Q: What does DFT (PBEsol) give for a neutral Zn vacancy defect (VZn) (5-fold site) in Ba₂CuZn₃Sn₄ in P4̄m2, tetragonal (30-atom supercell, referenced to the pure elements) (remark: doubtful)?
A: The formation energy is 0.66 eV.

Q: What does DFT (PBEsol) give for the (001) FeCoNi surface in Pnma, orthorhombic (3.7 Å thin film)?
A: The mean distance to the nearest neighbour is 2.316 Å, the distance between the film's outermost nuclei is 2.462 Å and the shortest distance between two atoms is 2.283 Å.

Task: estimate the HSE06 hybrid DFT result for a neutral Sb-on-Bi antisite (SbBi) (site 1 of 3) in Bi₅Sb₇ in Cm, monoclinic (36-atom supercell).
Answer: calculated gap between filled and empty levels 0.046 eV

Q: What does HSE06+D3 give for Mo₂SSe₂Te in C2/m, monoclinic?
A: The volume is 20.8 Å³/atom.

Task: estimate the HSEsol result for Na₂AgCl₃ in Immm, orthorhombic.
Answer: calculated smallest direct gap 4.356 eV

Task: estimate the HSE06 hybrid DFT result for B5P2As2Sb in R3m.
Answer: calculated widest gap near the Fermi level 0.947 eV and calculated gap between filled and empty levels 0.947 eV

Q: What does r2SCAN meta-GGA give for HoPtSi in Pnma?
A: The magnetic moment is 1.31 μB/atom.

Task: estimate the HSE06 hybrid DFT result for ZrCoGe in Pnma, orthorhombic.
Answer: density of states within about 0.4 eV of the Fermi level 0.489 states/eV per atom

Task: estimate the DFT (PBEsol) result for a neutral Se self-interstitial (Seᵢ) in manganese selenide in I4̄m2, tetragonal (Se-rich limit, 32-atom supercell).
Answer: formation energy 0.72 eV

Task: estimate the HSE06 hybrid DFT result for a neutral Mn vacancy defect (VMn) in MnPt₄Pd₃ in I4/mmm, tetragonal (32-atom supercell).
Answer: density of states within about 0.4 eV of the Fermi level 0.593 states/eV per atom, spin polarisation near the Fermi level -28.37 %, net spin moment of the cell 24.35 μB and largest spin moment on one atom 4.372 μB

Q: What does r2SCAN+SOC give for MgRhSb in F4̄3m, cubic?
A: The density of states within about 0.2 eV of the Fermi level is 0.560 states/eV per atom and the mean Fermi velocity is 7.413 10⁵ m/s.

Q: What does BEEF-vdW give for Zr2CoNi9 in P4/mmm?
A: The density of states within about 0.4 eV of the Fermi level is 0.784 states/eV per atom, the spin polarisation near the Fermi level is -58.54 % and the largest spin moment on one atom is 1.981 μB.

Q: What does HISS+SOC give for the (001) rock-salt strontium polonide surface (16.9 Å thin film)?
A: The calculated smallest direct gap is 1.808 eV.

Q: What does LDA+SOC give for the (111) surface of UIr3 in Pm-3m (9.2 Å film)?
A: The work function is 4.58 eV.

Task: estimate the optB88-vdW result for As replacing Sb (AsSb) (site 1 of 3) in Sr₂Ni₃AuSb₄ in C222, orthorhombic (1-in-12 replacement) (remark: doubtful: it includes the strain energy of another functional's geometry).
Answer: substitution energy -0.39 eV

Q: What does DFT (PBEsol) give for the (100) SmRh₂B₂C surface in I4/mmm, tetragonal (3.8 Å thin film)?
A: The work function is 3.95 eV.